Calculated properties

Q: What does LDA give for Co$_2$AlNi (space group #47)?
A: The density of electronic states g(E) within roughly 0.2 eV on either side of the Fermi level is 1.312 states/eV per atom, the ⟨v$_F$⟩ is 1.979 10⁵ m/s, the electron spin polarization in an energy window around E$_F$ is -70.65 % and the largest single-site spin moment (m$_{max}$) is 1.118 μ_B.

Task: estimate the r²SCAN result for HfTaTi$_2$O$_8$ (space group #47) ((001) biaxial strain, ε = +1%).
Answer: lattice parameter a 3.107 Å, cell parameter along the b axis 6.694 Å, unit-cell parameter c 6.673 Å, ρ$_{calc}$ 6.977 g/cm^3, average nearest-neighbor distance ⟨d$_{NN}$⟩ 2.008 Å and shortest center-to-vertex distance in the Ti coordination polyhedron 2.002 Å

Task: estimate the Tersoff (force field) result for germanium-III.
Answer: bulk modulus B 33 GPa
Experiment gives it a bulk modulus of 76 GPa (Ge-III, st12, pressure derivative fixed at 5, compression).

Q: What does vdW-DF-C09 give for NiBrI (space group R3m) (+3% biaxial strain in the (0001) plane)?
A: The largest single-site spin moment (m$_{max}$) is 1.283 μ_B.

Q: What does PBE give for Cr$_2$MnFe (space group #123) (remark: doubtful; without LO-TO splitting)?
A: The highest optical phonon frequency at Γ is 291 cm^-1.

Q: What does HSE06@PBE give for ordered Sn$_{0.25}$Ge$_{0.75}$C (space group #156)?
A: The theoretical band gap is 2.43 eV.

Task: estimate the PBE0@PBE result for ordered Sn$_{0.125}$Ge$_{0.125}$Si$_{0.75}$ (space group #8) ((010) biaxial strain, ε = -0.8%).
Answer: theoretical min. direct gap 1.828 eV

Task: estimate the r²SCAN result for BeCu$_2$ (space group #227) (remark: without LO-TO splitting).
Answer: highest optical phonon frequency at Γ 435 cm^-1

Q: What does PBE0@PBE give for a sheet of ordered MgI$_{0.5}$Br$_{1.5}$?
A: The theoretical band gap is 5.32 eV.

Task: estimate the r²SCAN result for a sheet of ordered GeS$_{0.5}$Se$_{0.5}$ (biaxial in-plane strain ε = +2.4%).
Answer: theoretical min. direct gap 1.467 eV

Task: estimate the revPBE+SOC result for a sheet of Bi2Te3 (+0.75% biaxial strain in its plane).
Answer: theoretical band gap 0.39 eV

Task: estimate the PW91+SOC result for HfSi$_2$C$_2$Sn (space group #156).
Answer: theoretical band gap 0.00 eV

Task: estimate the r²SCAN result for zirconium nitride (space group #225) (lattice fixed to that of TiN).
Answer: density of electronic states g(E) within roughly 0.2 eV on either side of the Fermi level 0.249 states/eV per atom and ⟨v$_F$⟩ 12.57 10⁵ m/s

Task: estimate the GLLB-SC result for defect chalcopyrite ZnGa2Se4 (space group I-4) (+3% biaxial strain in the (001) plane, other dimensions held).
Answer: average electron effective mass 0.16 m₀

Q: What does PBEsol give for SiHfCN (space group #8)?
A: The mean atomic volume is 10.9 Å^3/atom.

Q: What does MS2 give for ordered Cs$_{0.5}$Li$_{1.5}$S (space group #164)?
A: The average electron effective mass is 0.46 m₀.

Task: estimate the r²SCAN result for AgCuCr$_2$O$_4$ (space group #12) (remark: doubtful: it includes the strain energy of another functional's geometry).
Answer: formation enthalpy -1.71 eV atom⁻¹

Q: What does PBE+D3(BJ) give for ordered Hf$_{0.6}$Zr$_{0.4}$Se$_2$ (space group #164) ((0001) biaxial strain, ε = +0.5%)?
A: The strain along the (0001) plane normal is -0.195 %.

Task: estimate the PBE result for CoNiAl (space group Cm) (+1% biaxial strain in the (001) plane).
Answer: mean atomic volume 11.8 Å^3/atom

Q: What does LDA give for WIrCoNi (space group Pmmm)?
A: The mean atomic volume is 12.2 Å^3/atom.

Task: estimate the HSE06@PBE result for bütschliite K$_2$CaC$_2$O$_6$ (+4.5% strain applied along the [1$\bar{1}$00] axis).
Answer: theoretical min. direct gap 6.482 eV

Task: estimate the HSE03 result for Sb2AlP2As (space group P3m1).
Answer: theoretical min. direct gap 1.161 eV

Q: What does PBEsol give for cubic lead titanate?
A: The min. optical phonon freq. at Γ (imag. as negative) is -146.9 cm^-1, the average ε$_∞$ is 8.634, the orientationally averaged refractive index in the long-wavelength limit is 2.938 and the Δn (n$_e$ − n$_o$) is 0.000.
When PbTiO3 (P4mm) is measured, the electronic permittivity is 7 (300 K). When PbTiO3 (tetragonal, P4mm) is measured, the refractive index is 2.75 (at 589 nm).

Task: estimate the PBE result for Li$_3$AgCl$_3$Br (space group #107) (-1% strain applied along the [110] axis).
Answer: ε(0) 12.5